Computed values

* gas-phase dissociation BMe2(OMe) → BMe2 + OCH3: CCSD(T)//ωB97X-D3(BJ) (remark: not checked against measurements) BDE at 0 K 5.90 eV
* gas-phase dissociation MoO2Cl(NEt2) → MoO2Cl + NEt2: PBE0-D3(BJ)//ωB97X-D3(BJ) (remark: not checked against measurements) BDE at 0 K 3.62 eV
* MoBr2 + Br channel of gas-phase MoBr3 dissociation: PBE0-D3(BJ)//ωB97X-D3(BJ) (remark: not checked against measurements) BDE at 0 K 3.33 eV
* gas-phase dissociation AlCl3(NHMe2) → AlCl2(NHMe2) + Cl: CCSD(T)//ωB97X-D3(BJ) (remark: not checked against measurements) BDE at 0 K 5.40 eV
* the gas-phase dissociation Rh(NH2)(OAc)2 → Rh(NH2)(OAc) + OAc: ωB97M-V//ωB97X-D3(BJ) (remark: not checked against measurements) BDE at 0 K 3.14 eV
* VO + O channel of gas-phase VO2 dissociation: ωB97M-V//ωB97X-D3(BJ) (remark: not checked against measurements; unsure, as CCSD(T) disagrees) BDE at 0 K 5.35 eV
* gas-phase dissociation SiH(NMe2) → SiH + NMe2: CCSD(T)//ωB97X-D3(BJ) (remark: not checked against measurements) BDE at 0 K 4.12 eV
* gas-phase dissociation CH2=CMeCOOMe → CH3C(CH2)CO2 + CH3, parent molecule: methyl methacrylate: PBE0-D3(BJ)//ωB97X-D3(BJ) (remark: not checked against measurements) BDE at 0 K 3.52 eV
* SnBr2 + F channel of gas-phase SnFBr2 dissociation: PBE0-D3(BJ)//ωB97X-D3(BJ) (remark: not checked against measurements) BDE at 0 K 2.94 eV
* gas-phase dissociation WEtF5 → WEtF4 + F: B2GP-PLYP-D3(BJ)//ωB97X-D3(BJ) (remark: not checked against measurements) BDE at 0 K 4.26 eV
* Co(NH2) + Cl channel of gas-phase CoCl(NH2) dissociation: r2SCAN-D4//ωB97X-D3(BJ) (remark: not checked against measurements; an electronic state is unsure) BDE at 0 K 4.58 eV
* gas-phase dissociation OEt → HCHO + CH3, parent molecule: ethoxyl radical: B2GP-PLYP-D3(BJ)//ωB97X-D3(BJ) (remark: not checked against measurements; a structure keeps a stray imaginary mode) BDE at 0 K 0.46 eV
* the gas-phase dissociation dmae → (CH3)2NCH2CH2 + O, parent molecule: 2-dimethylaminoethoxyl radical: CCSD(T)//ωB97X-D3(BJ) (remark: not checked against measurements) BDE at 0 K 3.90 eV
* gas-phase dissociation OsMe4 → OsMe3 + CH3: ωB97M-V//ωB97X-D3(BJ) (remark: not checked against measurements) BDE at 0 K 2.91 eV
* gas-phase dissociation MoCl3(NEtMe) → MoCl3 + NEtMe: PBE0-D3(BJ)//ωB97X-D3(BJ) (remark: not checked against measurements) BDE at 0 K 2.84 eV
* gas-phase dissociation AlBr3(NCMe) → AlBr2(NCMe) + Br, NCMe: acetonitrile: CCSD(T)//ωB97X-D3(BJ) (remark: not checked against measurements) BDE at 0 K 4.54 eV
* dissociation of gaseous GaCl3(AsH3) into GaCl3 and AsH3: CCSD(T)//ωB97X-D3(BJ) (remark: not checked against measurements) BDE at 0 K 0.52 eV
* gas-phase dissociation EtNH2 → CH2NH2 + CH3, parent molecule: ethylamine: ωB97M-V//ωB97X-D3(BJ) (remark: not checked against measurements) BDE at 0 K 3.47 eV
* the gas-phase dissociation AlMe3 → AlMe2 + CH3: B2GP-PLYP-D3(BJ)//ωB97X-D3(BJ) (remark: not checked against measurements) BDE at 0 K 3.44 eV
* the gas-phase dissociation RuCpMe(CO) → RuMe(CO) + Cp: ωB97M-V//ωB97X-D3(BJ) (remark: not checked against measurements) BDE at 0 K 3.77 eV
* the gas-phase dissociation SiH2F → SiH2 + F: ωB97M-V//ωB97X-D3(BJ) (remark: not checked against measurements) BDE at 0 K 5.25 eV
* gas-phase dissociation SiH3(tBu) → SiH2(tBu) + H: CCSD(T)//ωB97X-D3(BJ) (remark: not checked against measurements) BDE at 0 K 3.94 eV
* the gas-phase dissociation MoCl2(NH2) → MoCl2 + NH2: CCSD(T)//ωB97X-D3(BJ) (remark: not checked against measurements) BDE at 0 K 3.69 eV
* the gas-phase dissociation AlMe2Ph → AlMePh + CH3: PBE0-D3(BJ)//ωB97X-D3(BJ) (remark: not checked against measurements) BDE at 0 K 3.42 eV